First-principles data

Crystal & Space group & Functional & Remark & Result \\
\hline
Fe$_{3}$Co$_{4}$Si & I4/mmm, no. 139 & DFT (r2SCAN) & - & highest magnetic moment on any atom 3.13 Bohr magnetons; net magnetization 2.04 T; abs(P(E$_{F}$)) 28 %; energy advantage of parallel spin alignment over the best alternative arrangement 202 meV per magnetic atom \\
Rb$_{2}$MnF$_{8}$ & Pnma, no. 62 & r2SCAN+rVV10 & the magnetic order is undecided & highest magnetic moment on any atom 1.33 Bohr magnetons; net magnetization 0.07 T; energy advantage of parallel spin alignment over the best alternative arrangement 0.0 meV per magnetic atom \\
Ni$_{3}$Cu & I4/mmm, no. 139 & DFT (r2SCAN) & - & highest magnetic moment on any atom 0.75 Bohr magnetons; net magnetization 0.52 T; abs(P(E$_{F}$)) 63 %; energy advantage of parallel spin alignment over the best alternative arrangement 55 meV per magnetic atom \\
Ag$_{16}$Cd$_{7}$Ge$_{8}$TcTe$_{8}$Se$_{24}$ & Cm, no. 8 & DFT (r2SCAN) & - & highest magnetic moment on any atom 3.24 Bohr magnetons; net magnetization 0.00 T; energy advantage of parallel spin alignment over the best alternative arrangement -4 meV per magnetic atom \\
SrEuAs2 & P-62m & r2SCAN+rVV10 & the magnetic order is undecided & highest magnetic moment on any atom 6.73 Bohr magnetons; net magnetization 0.00 T; abs(P(E$_{F}$)) 0.00 %; energy advantage of parallel spin alignment over the best alternative arrangement -1 meV per magnetic atom \\
MnTi15S32 & Cm & DFT (r2SCAN) & the magnetic order is undecided & highest magnetic moment on any atom 2.97 Bohr magnetons; net magnetization 0.04 T; energy advantage of parallel spin alignment over the best alternative arrangement 0.0 meV per magnetic atom \\
Nb2(PO4)3 & R-3c & r2SCAN+rVV10 & the magnetic order is undecided & highest magnetic moment on any atom 0.25 Bohr magnetons; net magnetization 0.05 T; abs(P(E$_{F}$)) 100 %; energy advantage of parallel spin alignment over the best alternative arrangement 3 meV per magnetic atom \\
Lu$_{8}$CuGe$_{3}$O$_{20}$ & P1, no. 1 & DFT (r2SCAN) & the magnetic order is undecided & highest magnetic moment on any atom 1.02 Bohr magnetons; net magnetization 0.08 T; energy advantage of parallel spin alignment over the best alternative arrangement -1 meV per magnetic atom \\